Calculated properties

| formula | symmetry | system | theory | near-Fermi-level density of states (DOS, window half-width ≈ 0.2 eV) [states/eV per atom] | mean Fermi velocity ⟨vF⟩ [10⁵ m/s] | spin polarisation of the electronic states near the Fermi level [%] | highest spin magnetic moment among all atomic sites [μ_B] |
|---|---|---|---|---|---|---|---|
| MnAuNiIn | F-43m | shear strain of +3.38% between the [110] and [001] directions | vdW-DF | 0.568 | 5.712 | -31.29 | 3.692 |